Computed values

According to r2SCAN, neutral Sr on the Ta site (SrTa) in 6H hexagonal perovskite Ba3SrTa2O9 (simulation box of 30 atoms) has a mean outward shift of the defect site's first shell of neighbours of 0.379 Å and a largest shift of a host atom of 0.722 Å.
At the r2SCAN level, a neutral Pb vacancy (VPb) in La5Pb3Sb in P6_3/mcm (simulation box of 36 atoms) shows a mean outward shift of the defect site's first shell of neighbours of 0.030 Å and a largest shift of a host atom of 0.224 Å.
At the r2SCAN level, neutral Co on the Ru site (CoRu) (next to 4 Co, 2 Ge, 2 Ru and 6 Si) in Ru3Co3Ge2Si4 in Amm2 (simulation box of 36 atoms) shows a mean outward shift of the defect site's first shell of neighbours of -0.037 Å and a largest shift of a host atom of 0.063 Å.
At the r2SCAN level, a neutral Na vacancy (VNa) in Na3NbSe4 in I-43m (simulation box of 32 atoms) shows a mean outward shift of the defect site's first shell of neighbours of 0.047 Å and a largest shift of a host atom of 0.476 Å.